According to DFT-r2SCAN, interstitial O at the coincidence interface of Al3Sc(111) with O-terminated α-quartz SiO2(0001) (most stable interstitial site, one solute atom per 0.87 nm², matched at 3:4 surface cells, rotated by 30°, SiO2 strained by 1.7% and 1.7%) (remark: not checked against measurements; an idealized interface, with no sites tried inside the SiO2; the partner has distorted; a lower structure may exist) has a segregation energy relative to an interstitial site in bulk Al3Sc (negative = favourable) of -2.17 eV.

According to unimolecular rate theory on ωB97M(2)//PBE0-D3(BJ), gaseous Ru(PhEt)(chd) (10 Pa in 100 Pa of N2, PhEt: ethylbenzene, chd: 1,3-cyclohexadiene) (remark: the same calculation in ωB97M-V missed its lab check on main-group rates; faster routes may be missing; far from the other functionals) has a log10 of an upper bound on the summed rates of all one-step unimolecular decomposition channels in s⁻¹ at 100 °C of -30.4, a log10 of an upper bound on the summed rates of all one-step unimolecular decomposition channels in s⁻¹ at 200 °C of -19.7, a log10 of an upper bound on the summed rates of all one-step unimolecular decomposition channels in s⁻¹ at 300 °C of -12.7, a log10 of an upper bound on the summed rates of all one-step unimolecular decomposition channels in s⁻¹ at 400 °C of -7.9 and a lower-limit temperature for total one-step unimolecular decomposition at 0.01 s⁻¹ of 580 °C.

According to DFT-r2SCAN, the Σ37 (610)[001] symmetric tilt grain boundary in bcc Mo (remark: not checked against measurements) has a work of separation (W_sep) of 4.99 J m⁻².

At the PBE0-D3(BJ)//ωB97X-D3(BJ) level, the gas-phase dissociation Hf(MeCp)(NMe2) → Hf(NMe2) + MeCp (remark: not checked against measurements; a ground state's spin is unsure) shows a bond dissociation energy at 0 K of 4.10 eV.

At the r2SCAN+rVV10 level, aniline adsorbed on (OH + H)/Si(100)-(2×1) (1 OH and 1 H per dimer, all OH on the same side of the row) (1.18 nm² cell) shows a nearest-neighbor distance from the molecule's N to surface H of 1.73 Å and a nearest-neighbor distance from the molecule's H to surface O of 1.99 Å.

At the DFT-HSE06 level, interstitial Zr (Zr_{i}) in zinc-blende SiGe in F-43m (an ordered alloy, in the lowest form on its migration path) (remark: not checked against measurements) shows a lowest eigenvalue of the elastic dipole tensor in charge state 0 (positive for lattice expansion) of 7.4 eV, a P2 (q = 0), elastic dipole tensor eigenvalue with P1 ≤ P2 ≤ P3 (positive for expansion) of 8.9 eV and a largest principal value of the elastic dipole tensor in charge state 0 (positive for lattice expansion) of 8.9 eV.

At the DFT-r2SCAN level, interstitial As (As_{i}) in tetragonal BaTiO3 in P4mm (remark: the perfect host is probably unstable at 0 K) shows a shortest As–O separation, defect charge +5 of 1.74 Å, a shortest As–O separation, defect charge +4 of 1.81 Å, a shortest As–O separation, defect charge +3 of 1.90 Å and a shortest As–O separation, defect charge -1 of 1.76 Å.

At the DFT-r2SCAN level, an O atom (bonded to 2 In and 1 Zn; 3.27 Å from the defect) at an O vacancy holding one H (charge -1; as H on metal; the missing O was bonded to 2 Ga and 2 Zn; nearest metals Zn at 2.0 Å, Ga at 2.0 Å, Zn at 2.0 Å, Ga at 2.4 Å and Zn at 3.3 Å) in amorphous InGaZnO4 (remark: not checked against measurements; a learned potential made the glass; metals trap two of the electrons, and in HSE06 such forms are almost never as stable as charge +1; without the cell's charged background, about 0.2 eV higher per unit of positive charge; with the core hole its sign may differ) shows an initial-state O 1s core-level shift (CLS) from the mean O binding energy in the defect-free film of -0.83 eV and an initial-state O 1s core-level binding energy shift relative to the same atom in the defect-free structure of -0.05 eV.